Calculated properties

HSE gives Sc at the Zr position (Sc_Zr) in monoclinic YZr2Zn9 (C2/m, monoclinic) (1 out of 6) an average DOS within approximately ±0.4 eV of the Fermi level of 0.526 states/eV per atom. HISS predicts that W at the Mo position (W_Mo) (next to 2 N) in tetragonal Ta3Mo3CN3 (P4mm, tetragonal) (1 out of 12) has an average DOS within approximately ±0.4 eV of the Fermi level of 0.270 states/eV per atom. r²SCAN predicts that a neutral Si-on-Cu antisite (site 4 of 4) in Cu6InSi (Pmm2) (32-atom cell) has an average DOS within approximately ±0.4 eV of the Fermi level of 0.251 states/eV per atom. HSE gives cubic HfMn4In (F-43m, cubic) an average DOS within approximately ±0.4 eV of the Fermi level of 0.371 states/eV per atom, a spin polarization around the Fermi energy of 11.50 % and a maximum local spin moment of 3.548 μ_B.